a (110) superlattice of rock-salt MgO and BeO, 1 and 1 cation planes in turn, stress-free, space group P21 by r²SCAN+rVV10 (remark: not checked against measurements; the rock-salt cell is probably only metastable) => mean Mg–X distance (X = bonded atom) 2.094 Å, smallest nearest-neighbor distance around Mg 2.022 Å, CN_eff(Mg) 5.8, maximum Mg displacement from the ideal position 0.17 Å, mean Be–X distance (X = bonded atom) 1.559 Å, smallest nearest-neighbor distance around Be 1.550 Å
180° domain wall on the (11-20) plane in wurtzite MgSe, the armchair inversion boundary, at -3% biaxial strain across the polar axis by r²SCAN+rVV10 => mean bond length dav of Mg away from the domain wall 2.540 Å, mean Mg bond length at the domain wall 2.533 Å, mean Mg bond length at the transition state for domain-wall motion 2.525 Å
wurtzite MgO with 8 Be for Mg in 16 formula units, one quasi-random cell, stress-free, space group P1 by r²SCAN+rVV10 (remark: not checked against measurements; the wurtzite cell's phonons weren't tested) => mean Mg–X distance (X = bonded atom) 1.959 Å, CN_eff(Mg) 4.2, mean Be–X distance (X = bonded atom) 1.653 Å, CN_eff(Be) 3.7
(111) MgO/BeO superlattice in the rock-salt structure, 2 and 1 cation planes in turn, stress-free, space group Pc by r²SCAN+rVV10 (remark: not checked against measurements; the rock-salt cell is probably only metastable; the rock-salt cell is far from its ideal form; functionals give different space groups) => mean Mg–X distance (X = bonded atom) 2.056 Å, smallest nearest-neighbor distance around Mg 1.980 Å, CN_eff(Mg) 5.2, maximum Mg displacement from the ideal position 0.23 Å, mean Be–X distance (X = bonded atom) 1.565 Å, smallest nearest-neighbor distance around Be 1.496 Å
rock-salt-structured MgO with Mg-site Be substitution (1 in 16 f.u.), (111) film clamped to the lattice of VN, space group Cm by r²SCAN+rVV10 (remark: not checked against measurements) => mean Mg–X distance (X = bonded atom) 2.068 Å, smallest nearest-neighbor distance around Mg 2.019 Å, CN_eff(Mg) 5.9, maximum Mg displacement from the ideal position 0.08 Å, mean Be–X distance (X = bonded atom) 1.673 Å, smallest nearest-neighbor distance around Be 1.672 Å